First-principles data

[r2SCAN meta-GGA] Pd₇In in #139, N interstitial defect: E_bind (single N interstitial) = -1.28 eV, volume change on inserting one N atom = 9.7 Å3, change in total magnetic moment of the cell on adding one N atom = 0.00 Bohr magnetons
[r²SCAN+rVV10] Hf3Zn2Ga10Al in C2, no spin: crystal density = 8.69 g/cc, cohesive energy per atom = 3.88 eV per atom, density of states at the Fermi energy = 0.252 per eV per atom
[r2SCAN meta-GGA] (311)-oriented W₇Mo₂₄Fe surface in #225: surface formation energy = 3.42 J/m^2
[G0W0 from r²SCAN (with r²SCAN's spin-orbit coupling added)] PdSO3 in P21/m: minimum vertical band gap from one-shot GW with spin-orbit coupling = 3.09 eV, calculated energy of the minimum direct gap above E_g in G₀W₀ with SO coupling = 0.22 eV
[r2SCAN meta-GGA] YNiAl₃ in #62: magnetization M = 0.00 μ_B/atom
[r2SCAN meta-GGA] (201̄)-oriented GeSi₂As₃ surface in #12: ionization potential = 5.43 eV
[DFT (PBEsol)] (111)-oriented Zr₄Rh₂N surface in #227: surface formation energy = 2.13 J/m^2
[HSE06 hybrid DFT] AgInAl₄Se₈ in #216: Heyd–Scuseria–Ernzerhof (HSE06) bulk modulus B = 70 GPa, G_HSE06 = 26 GPa, HSE06 Young's modulus = 69 GPa
[r²SCAN+rVV10] AuGeAs in #5: incompressibility = 80 GPa
[r2SCAN meta-GGA] Lu₁₂Ta₃MoO₂₈ in #1: calculated energy gap = 0.85 eV
[HSE06 hybrid DFT] Sr4Al6O12Se in I-43m: calculated minimum direct band gap = 4.13 eV, calculated band gap in the presence of spin-orbit coupling = 4.04 eV, crystal density = 3.22 g/cc, formation energy ΔE_cp relative to the most competing phases = -12 meV atom⁻¹
[r²SCAN+rVV10] SbO(PO₄) in #15, neutral vacancy on the Sb sublattice: vacancy-induced Δμ_tot = 1 Bohr magnetons